{"formula": "(110) AgCu₄Zn₅ surface", "sg": "P4/mmm", "case": "6.0 Å film", "xc": "SG4", "electronic density of states near the Fermi level (within about 0.2 eV) [states/eV per atom]": 0.358}
{"formula": "BaFeSi3", "case": "(100) film, about 8 Å thick (on the ordered crystal's own axes), with Co for the outermost Fe", "xc": "vdW-DF-cx", "electronic density of states near the Fermi level (within about 0.2 eV) [states/eV per atom]": 0.667}
{"formula": "(100) SrCoSi surface", "sg": "P4/nmm", "case": "3.9 Å film", "xc": "DFT-PBEsol", "electronic density of states near the Fermi level (within about 0.2 eV) [states/eV per atom]": 0.784}
{"formula": "(112̄0) Hf₆InN surface", "sg": "R3̄", "case": "8.4 Å film", "xc": "DFT-HSE06", "electronic density of states near the Fermi level (within about 0.2 eV) [states/eV per atom]": 0.554}